Computed values

With DFT-r2SCAN, we obtain for an interstitial H atom (H_i) in monoclinic HfO2 (P2_1/c, no. 14) (total magnetization (μB): 0 for q = +1, 1 for q = 0, metastable minimum for q = 0) (remark: one charge is never the lowest (negative U); one charge would lose its carrier to a band; the host also self-traps holes; such energies were too low in their lab check) a vertical emission energy for radiative hole capture at charge state 0 of 3.82 eV.